formula; space group; system; functional; result
AgCuAsO4; I-4; Cd(Ag), 1 in every 4 substituted; r2SCAN+rVV10; substitution energy -1.46 eV
Nb4AsP3; Pm; V(P)⁰ (site 3 of 6), 32-atom host supercell, chemical potentials taken from the elemental phases; DFT-PBEsol; defect formation energy 4.44 eV
YWN3; Cmcm; (001) face, t_film = 12.0 Å; hybrid DFT (HSE06); surface energy 1.13 J/m²
Ba4Pd3; I-43d; Ni(Pd), 1 in every 12 substituted; r2SCAN+rVV10; substitution energy 1.72 eV
MgHg2SeTe2; Cm; -; hybrid DFT (HSE06); energy of formation -0.56 eV per atom
Hf4MoPd; P4/mmm; (110) surface, 11.7 Å film; DFT-PBEsol; density of states within about 0.2 eV of the Fermi level 1.163 states/eV per atom
Ca4LaY3Ir4Zn4; C2; -; SevenNet-l3i5 (machine-learned potential); "shear modulus (Hill average) 20.79 GPa; Young's modulus (Hill average) 56.26 GPa; highest zone-centre vibration of the computed cell 202.5 cm⁻¹; energy of mixing from CaLaIrZn and CaYIrZn in the Amm2 structure 0.533 meV/atom; Poisson's ratio (Hill average) 0.353; longitudinal speed of sound in a polycrystal 3.626 km/s"
Pb3Cd3S4Se2; Cm; -; DFT (r2SCAN); "lattice constant a 15.27 Å; lattice constant b 4.466 Å; lattice constant c 10.58 Å"
In12SeS3; R-3m; -; DFT (r2SCAN); volume 25.7 Å³ per atom
PbTe2; Pnnm; (001) face, t_film = 7.1 Å; SCAN; work function 4.52 eV
CuAl5; P4/mmm; Si substituting for Al (site 1 of 3), 1 in 20; DFT (r2SCAN); density of states within about 0.4 eV of the Fermi level 0.340 states/eV per atom
Ba2SrIn2As4; C2/m; -; r2SCAN0; calculated band gap 1.60 eV
Ta4Co3; P6/mmm; neutral Ta vacancy (15-fold site), 28-atom cell, Co-rich; DFT (r2SCAN); defect formation energy 3.63 eV
Au2AgSn4; R-3m; (10-11) surface, 7.8 Å film; DFT (LDA); density of states within about 0.2 eV of the Fermi level 0.357 states/eV per atom
V2W; P-3m1; (10-10) face, t_film = 3.7 Å; PBEsol+DMFT; "largest lasting moment of a d shell in the paramagnet 0.306 μB; largest instantaneous moment of a d shell 1.886 μB; mass enhancement of the quasiparticles 1.226"
MgAc2O4; I4/mmm; -; MACE-MPA-0 (machine-learned potential); bulk modulus 124 GPa